[r2SCAN] CuGa2VN4 (space group Pm): formation energy from the elements = -0.51 eV per atom
[r2SCAN] Mn3RuSi (space group P4/nmm): formation energy from the elements = -0.32 eV per atom
[HSE06] Ca2Cu2Te3 (space group R-3m): formation energy from the elements = -1.12 eV per atom
[r²SCAN+rVV10] RbF (space group I41/amd): formation energy from the elements = -2.85 eV per atom [lab value: RbF (Fm-3m): formation enthalpy -133 kcal/mol (298 K)]
[r²SCAN+U+rVV10] CF7Ti (space group P21/c): formation energy from the elements = -2.79 eV per atom
[r2SCAN] B4BeC2N2 (space group Pnma): formation energy from the elements = -0.60 eV per atom
[r²SCAN+rVV10] Ge2WO7 (space group P-1): formation energy from the elements = -2.04 eV per atom
[r²SCAN+U] Li2MoO6Tc (space group R3): formation energy from the elements = -2.03 eV per atom
[r2SCAN] Sr3SnOS4 (space group Cm): formation energy from the elements = -1.95 eV per atom
[r2SCAN] Ba3IrO6 (space group I4/m): formation energy from the elements = -2.24 eV per atom
[r²SCAN+rVV10] Al4Bi4Sc (space group P-3m1): formation energy from the elements = 0.08 eV per atom
[LDA] Co6In14Ni3 (space group C222): formation energy from the elements = -0.03 eV per atom
[r2SCAN] Cu4Ru2Si (space group Cmc21): formation energy from the elements = -0.12 eV per atom
[r2SCAN] CaGe4In3 (space group P2/c): formation energy from the elements = -0.16 eV per atom
[r2SCAN] CuGe2N3 (space group Cmc21): formation energy from the elements = -0.02 eV per atom
[HSE06] Be15Al4O21 (space group Cm): formation energy from the elements = -2.90 eV per atom
[r2SCAN] AuIn2Zr2 (space group P42/mmc): formation energy from the elements = -0.48 eV per atom
[r2SCAN] HfMnMo (space group Imma): formation energy from the elements = -0.14 eV per atom
[r²SCAN+U+rVV10] VSiF7 (space group C2/c): formation energy from the elements = -3.25 eV per atom
[r²SCAN+rVV10] Ge3In2Sb2 (space group Pc): formation energy from the elements = -0.04 eV per atom
[r2SCAN] BO4SrY (space group Amm2): formation energy from the elements = -3.32 eV per atom
[r²SCAN+rVV10] Hf2In2P2Se12 (space group P-1): formation energy from the elements = -0.69 eV per atom
[r2SCAN] D019 GeMn3: formation energy from the elements = -0.12 eV per atom
[r2SCAN] Gd2O5Zn2 (space group Pnma): formation energy from the elements = -2.71 eV per atom